{"formula": "adsorbate-free GaAs(001)-β2(2×4)", "case": "neutral Sn atom on Ga's site, surface cell area 2.55 nm²", "xc": "rev-vdW-DF2//r2SCAN+rVV10", "remark": "r2SCAN+rVV10 missed its lab check; the reference has a trapped carrier, so it depends on that one's depth", "segregation energy from the sixth atomic layer to the second atomic layer (a fourfold site), negative if favourable [eV]": -0.44, "ΔE_seg from atomic layer 6 to a threefold site of atomic layer 2 (top layer = 1), negative if favourable [eV]": -0.74, "layer-6-to-layer-4 segregation energy, negative values favour segregation [eV]": -0.36}